According to r²SCAN on HSE06 geometries, C on B's site next to a vacancy of B in BN (F-43m) (charge +1, spin 3/2, about Cs symmetry, nucleus: B with 4 N at 1.53 to 1.57 Å, 3.08 Å from the atom with the most spin, mean of 2 alike) (remark: in a test radical the isotropic part was over 25% off the all-electron value) has an isotropic ¹¹B hyperfine coupling a of -7.24 MHz and an axial ¹¹B hyperfine coupling b (A∥ = a + 2b) of 1.00 MHz.